Task: estimate the PBEsol ΔSCF on r²SCAN+rVV10 geometries result for a surface Ti atom (bonded to 5 O, and to Cl of the adsorbate; 1.0 Å below the adsorbate-free surface's top heavy atom) beside reacted SiMe3Cl (split into C3H9Si (on O) and Cl (on Ti)) on bare rutile TiO2(110) (coverage 0.87 per nm²) (remark: its lab check passed, but had no case like this; other products may be lower; less sure, as electrons probably drifted into a level that the hole pulls down; less sure for a transition metal in a compound).
Answer: Ti 2p3/2 binding energy shift relative to the substrate peak 0.19 eV

Q: What does r²SCAN ΔSCF on r²SCAN+rVV10 geometries give for a surface Ti atom (bonded to H and 5 N, and to B of the adsorbate; 0.1 Å below the adsorbate-free surface's top heavy atom; one of 2 alike) beside intact adsorbed BH3 on pristine TiN (100) facet (coverage 0.86 per nm²) (remark: its lab check passed, but had no case like this)?
A: The Ti 2p3/2 binding energy shift relative to the substrate peak is 0.10 eV, the Ti 2p3/2 XPS shift due to initial-state effects, measured from the substrate's own peak is 0.18 eV and the final-state relaxation term in BE(Ti 2p3/2) − BE(substrate Ti 2p3/2) is -0.08 eV.